Calculated properties

- rock-salt MgSe [Fm-3m]: GLLB-SC electron band mass 0.33 m_e
- ordered Mo0.5W0.5S2, 2D sheet: RPBE electron band mass 0.39 m_e
- ordered Zr0.5Ti0.5O2 [Cm], +1.6% [010] uniaxial strain, lateral dimensions fixed: GLLB-SC electron band mass 7.95 m_e
- wurtzite BeSe [P63mc]: r2SCAN meta-GGA electron band mass 0.39 m_e